Computed values

We ran DFT (r2SCAN) on orthorhombic Sr2C3 (Pnnm, #58) and found that its direction-averaged hole mass mh (harmonic mean) is 1.448 m_0.
When rhombohedral Ge4Sb2S7 (R-3m, #166) is calculated with r2SCAN+rVV10 (remark: doubtful), the direction-averaged hole mass mh (harmonic mean) is 0.227 m_0.
We ran AM05 on monoclinic ordered GeS0.25Se0.25Te0.5 (C2/m, #12) (remark: doubtful: the gap is so narrow that the bands may be inverted) and found that its direction-averaged hole mass mh (harmonic mean) is 0.029 m_0.
When tetragonal RbKCdO2 (I4mm, #107) (-3% biaxial strain in the (001) plane) is calculated with mBEEF, the direction-averaged hole mass mh (harmonic mean) is 2.325 m_0, the E_strained − E_unstrained is 6.499 meV atom⁻¹ and the average in-plane stress (σxx + σyy)/2 (tensile > 0) is -1.379 GPa.
When monoclinic LiAs3O8 (C2/m, #12) (+1.5% biaxial strain in the (001) plane) is calculated with DFT (r2SCAN) (remark: doubtful), the direction-averaged hole mass mh (harmonic mean) is 2.467 m_0.
We ran TASK on C6H2Cl2O4 (P21/c) and found that its direction-averaged hole mass mh (harmonic mean) is 3.052 m_0.
We ran DFT (r2SCAN) on monoclinic KVSe2O8 (C2/m, #12) (remark: doubtful) and found that its direction-averaged hole mass mh (harmonic mean) is 4.048 m_0.
We ran r2SCAN+D3(BJ) on C10H8Cl2CuI2N2 (P-1) (+1% uniaxial strain along [100]) and found that its direction-averaged hole mass mh (harmonic mean) is 1.962 m_0, its maximum site-projected spin moment is 0.594 μ_B, its E_strained − E_unstrained is 0.066 meV atom⁻¹ and its applied uniaxial stress (σ > 0 for tension) is 0.138 GPa.